Within DFT-HSE06, C on Hf's site near the interface of monoclinic HfO2(001) on amorphous SiO2 (in monoclinic HfO2, 0.4 Å from interface 2, at a 7-O coordinated site) (remark: one site in one model; a metastable level; includes a wider rearrangement of the stack; this method missed its lab check) is found to have a vertical level above the valence band of monoclinic HfO2, charge +1 to 0 of 2.56 eV, a Franck-Condon relaxation energy in charge state 0 after the vertical transition from +1 of 1.54 eV, a vertical level above the valence band of monoclinic HfO2, charge 0 to +1 of 0.12 eV, a Franck-Condon relaxation energy in charge state +1 after the vertical transition from 0 of 0.90 eV and a total mass-weighted displacement, +1/0 of 3.1 amu^½ Å.